Relaxed structures from a DFT study of an NbOI2-type monolayer of ZrOF2

They can include metastable forms, forms that only their symmetry keeps from distorting, and reference structures, such as a clean host or a free molecule. Many lattices were held, and may come from another functional.

A free-standing sheet (4 F, 2 O and 2 Zr atoms), relaxed in r2SCAN+rVV10:
8
Lattice="3.9527 0 0 0 6.7282 0 0 0 17" pbc="T T F"
F 0.049 0 7.213
F 0.049 3.364 7.214
Zr 0.05 1.682 8.5
O 2.026 1.682 8.5
Zr 0.049 5.046 8.5
O 2.025 5.046 8.5
F 0.049 0 9.787
F 0.049 3.364 9.786

A free-standing sheet (4 F, 2 O and 2 Zr atoms), relaxed in r2SCAN+rVV10 with the lattice free:
8
Lattice="3.9528 0 0 0 6.7278 0 0 0 17" pbc="T T F"
F 0.049 0 7.213
F 0.049 3.364 7.213
Zr 0.049 1.682 8.5
O 2.026 1.682 8.5
Zr 0.049 5.046 8.5
O 2.026 5.046 8.5
F 0.049 0 9.787
F 0.049 3.364 9.787

A free-standing sheet (4 F, 2 O and 2 Zr atoms), relaxed in r2SCAN:
8
Lattice="3.9557 0 0 0 6.7451 0 0 0 17" pbc="T T F"
F 0.05 0.296 7.297
F 0.05 3.077 7.297
O 2.027 5.059 7.794
Zr 0.048 5.059 8.165
Zr 0.05 1.686 8.845
O 2.027 1.686 9.214
F 0.049 3.669 9.713
F 0.049 6.449 9.713

A free-standing sheet (4 F, 2 O and 2 Zr atoms), relaxed in r2SCAN:
8
Lattice="3.9557 0 0 0 6.7451 0 0 0 17" pbc="T T F"
F 0.049 0 7.215
F 0.049 3.373 7.215
Zr 0.05 1.686 8.5
O 2.028 1.686 8.5
Zr 0.049 5.059 8.5
O 2.027 5.059 8.5
F 0.049 0 9.785
F 0.049 3.373 9.785

A free-standing sheet (4 F, 2 O and 2 Zr atoms), relaxed in r2SCAN with the lattice free:
8
Lattice="3.9556 0 0 0 6.7448 0 0 0 17" pbc="T T F"
F 0.049 0 7.215
F 0.049 3.372 7.215
Zr 0.049 1.686 8.5
O 2.027 1.686 8.5
Zr 0.049 5.059 8.5
O 2.027 5.059 8.5
F 0.049 0 9.785
F 0.049 3.372 9.785

A free-standing sheet (4 F, 2 O and 2 Zr atoms), relaxed in PBEsol:
8
Lattice="3.9519 0 0 0 6.7043 0 0 0 17" pbc="T T F"
F 0.05 0.295 7.295
F 0.05 3.057 7.295
O 2.025 5.028 7.792
Zr 0.048 5.028 8.166
Zr 0.05 1.676 8.844
O 2.025 1.676 9.218
F 0.049 3.647 9.714
F 0.049 6.409 9.715

A free-standing sheet (4 F, 2 O and 2 Zr atoms), relaxed in PBEsol:
8
Lattice="3.9519 0 0 0 6.7043 0 0 0 17" pbc="T T F"
F 0.049 0 7.214
F 0.049 3.352 7.214
Zr 0.049 1.676 8.5
O 2.025 1.676 8.5
Zr 0.049 5.028 8.5
O 2.025 5.028 8.5
F 0.049 0 9.786
F 0.049 3.352 9.786

A free-standing sheet (4 F, 2 O and 2 Zr atoms), relaxed in PBEsol with the lattice free:
8
Lattice="3.9519 0 0 0 6.7043 0 0 0 17" pbc="T T F"
F 0.049 0 7.214
F 0.049 3.352 7.214
Zr 0.05 1.676 8.5
O 2.026 1.676 8.5
Zr 0.049 5.028 8.5
O 2.025 5.028 8.5
F 0.049 0 9.786
F 0.049 3.352 9.786

A free-standing sheet (4 F, 2 O and 2 Zr atoms), relaxed in LDA:
8
Lattice="3.9354 0 0 0 6.6461 0 0 0 17" pbc="T T F"
F 0.049 0.296 7.31
F 0.049 3.027 7.31
O 2.017 4.984 7.783
Zr 0.049 4.985 8.156
Zr 0.049 1.662 8.853
O 2.017 1.662 9.227
F 0.05 3.619 9.7
F 0.049 6.35 9.7

A free-standing sheet (4 F, 2 O and 2 Zr atoms), relaxed in LDA:
8
Lattice="3.9354 0 0 0 6.6461 0 0 0 17" pbc="T T F"
F 0.049 0 7.226
F 0.049 3.323 7.226
Zr 0.049 1.662 8.5
O 2.017 1.662 8.5
Zr 0.049 4.985 8.5
O 2.017 4.985 8.5
F 0.049 0 9.774
F 0.049 3.323 9.774

A free-standing sheet (4 F, 2 O and 2 Zr atoms), relaxed in LDA with the lattice free:
8
Lattice="3.9354 0 0 0 6.6459 0 0 0 17" pbc="T T F"
F 0.049 0 7.226
F 0.049 3.323 7.226
Zr 0.049 1.661 8.5
O 2.017 1.661 8.5
Zr 0.049 4.984 8.5
O 2.017 4.984 8.5
F 0.049 0 9.774
F 0.049 3.323 9.774

A free-standing sheet (4 F, 2 O and 2 Zr atoms), loosely relaxed in r2SCAN+rVV10:
8
Lattice="3.9527 0 0 0 6.7282 0 0 0 17" pbc="T T F"
F 0.098 0.238 7.293
F 0.098 3.007 7.292
O 2.075 4.987 7.786
Zr 0.096 4.987 8.158
Zr 0.096 1.623 8.844
O 2.075 1.622 9.215
F 0.098 3.603 9.71
F 0.098 6.371 9.708

A free-standing sheet (8 F, 4 O and 4 Zr atoms), loosely relaxed in r2SCAN+rVV10:
16
Lattice="3.9527 0 0 0 13.4565 0 0 0 17" pbc="T T F"
F 0.037 13.445 6.716
F 0.036 3.808 7.333
F 0.036 9.625 7.333
O 2.013 1.8 7.631
O 2.013 11.634 7.631
F 0.035 6.717 7.808
Zr 0.032 1.72 7.949
Zr 0.034 11.714 7.949
Zr 0.034 4.986 9.052
Zr 0.034 8.449 9.052
F 0.034 13.445 9.193
O 2.013 4.906 9.369
O 2.013 8.528 9.371
F 0.035 2.897 9.669
F 0.036 10.537 9.669
F 0.036 6.717 10.286
